With optB88-vdW//rev-vdW-DF2, we obtain for the reaction CH<sub>3</sub>CH* + O* → CH<sub>2</sub>CH* + OH* on the Ru(0001) surface (remark: not checked against measurements) a Δ<sub>r</sub>E for separately adsorbed species of 0.46 eV.
Calculations on the reaction [CHO2]* + Ru(tmm)(CO)3 → [CHO2]Ru(tmm)(CO)2* + CO (Ru(tmm)(CO)3 = tricarbonyl(trimethylenemethane)ruthenium) at a full inhibitor layer of HCOOH (bound by HCOOH + OH* → CHO2* + H2O; 1.4 per nm²) on methyl-terminated amorphous SiO<sub>2</sub> with residual OH (2.8 Si-CH<sub>3</sub> and 1.4 OH per nm²), a model of SiOCH (1.45 nm² supercell) with optB88-vdW//r2SCAN+rVV10 (remark: not checked against measurements; one patch of a glass that a learned potential made; the slab may have a lower form) yield a reaction energy to the adsorbed products, relative to the separated reactants of 0.80 eV and an energy of the separated products relative to the separated reactants of 0.94 eV.
With optB88-vdW//rev-vdW-DF2, we obtain for the reaction CH2* + O* → CH* + OH* on Mo(111) (remark: not checked against measurements) a Δ<sub>r</sub>E for separately adsorbed species of 0.17 eV.
Calculations on the reaction EtOH → OEt* + H* (by O-H scission; EtOH = ethanol) on amorphous Ta2O5 with 4.7 OH per nm² (1.27 nm² cell) with optB88-vdW//r2SCAN+rVV10 (remark: not checked against measurements; one patch of a glass that a learned potential made; the slab has a lower form) yield a reaction energy to the adsorbed products, relative to the separated reactants of -1.06 eV.
Calculations on the dissociation of adsorbed CH<sub>3</sub>F into adsorbed CH<sub>3</sub> and F on the Al/Ni-terminated NiAl(110) surface with optB88-vdW//rev-vdW-DF2 (remark: not checked against measurements) yield a Δ<sub>r</sub>E for separately adsorbed species of -1.08 eV.
With optB88-vdW//rev-vdW-DF2, we obtain for SiH<sub>2</sub>I<sub>2</sub>* dissociation to SiH<sub>2</sub>I* + I* on Si-terminated IrSi(011) (cell axes ordered b < a < c) (remark: not checked against measurements) a Δ<sub>r</sub>E for separately adsorbed species of -1.77 eV.
Calculations on the surface reaction cyclo[CH<sub>2</sub>CH<sub>2</sub>CH<sub>2</sub>CH<sub>2</sub>CH<sub>2</sub>CH](ads) → cyclo[CH<sub>2</sub>CH<sub>2</sub>CH<sub>2</sub>CH<sub>2</sub>CHCH](ads) + H(ads) on Rh(111) with r2SCAN+rVV10//rev-vdW-DF2 (remark: not checked against measurements; the slab's lower magnetic state isn't used) yield a Δ<sub>r</sub>E for separately adsorbed species of -0.44 eV.
With ωB97M-V//r2SCAN+rVV10, we obtain for the reaction N-H* + HfCp(NMe2)3 → N-Hf(C5H5)(NMe2)2* + HNMe2 (HfCp(NMe2)3 = (cyclopentadienyl)tris(dimethylamido)hafnium) at a full inhibitor layer of methanesulfonic acid (bound by MeSO3H + NH2* → CH3SO3* + NH3; 3.4 per nm²), less one molecule per cell, on amorphous Si<sub>3</sub>N<sub>4</sub> film surface with NH<sub>2</sub> and NH site densities of 4.3 and 4.3 nm⁻², respectively (1.16 nm² supercell) (remark: not checked against measurements; a spectator ligand has slipped on or left its metal; its edge-sharing tetrahedra may be unusually reactive; one patch of a glass that a learned potential made; the slab has a lower form) a reaction energy to the adsorbed products, relative to the separated reactants of 0.77 eV.
Calculations on SiI<sub>2</sub> transfer from adsorbed cyclo[CH(SiI<sub>2</sub>)CHCHCHCH] to the Si-terminated PtSi(011) surface (indexed with b < a < c) to leave adsorbed Cp with r2SCAN+rVV10//rev-vdW-DF2 (remark: not checked against measurements) yield a Δ<sub>r</sub>E for separately adsorbed species of 0.62 eV.
Calculations on the reaction NH<sub>3</sub>* + Cl* → NH<sub>2</sub>* + HCl* on the W(110) surface with RPBE//rev-vdW-DF2 (remark: not checked against measurements) yield a Δ<sub>r</sub>E for separately adsorbed species of 1.46 eV.
With RPBE//rev-vdW-DF2, we obtain for CCC* dissociation to C2* + C* on MnP-type RhSi(011) (Si termination, b < a < c setting) (remark: not checked against measurements) a Δ<sub>r</sub>E for separately adsorbed species of 0.76 eV.
Calculations on the reaction MoCl5 → MoCl4* + Cl* at a full inhibitor layer of pivalic acid (bound by tBuCOOH + OH* → C5H9O2* + H2O; 3.6 per nm²), less one molecule per cell, on a-Al<sub>2</sub>O<sub>3</sub> with an OH site density of 7.2 sites/nm² (1.11 nm² supercell) with r2SCAN+rVV10 (remark: not checked against measurements; a surface atom is drawn up, over an unknown barrier; in the adsorbed product the ligand only bridges to the surface; one patch of a glass that a learned potential made; other bonds change too; the slab has a lower form) yield a reaction energy to the adsorbed products, relative to the separated reactants of -2.09 eV.
With RPBE//rev-vdW-DF2, we obtain for the reaction Ir(MeCp)* + O* → Ir(cyclo[C(CH2)CHCHCHCH])* + OH* on Ir(211) (remark: this method puts whole depositions too far uphill) a Δ<sub>r</sub>E for separately adsorbed species of -0.28 eV.
Calculations on the reaction SiCl2SiCl3* → SiCl3* + SiCl2* on Si-terminated CoSi2(111) with optB88-vdW//rev-vdW-DF2 (remark: not checked against measurements) yield a Δ<sub>r</sub>E for separately adsorbed species of -0.60 eV.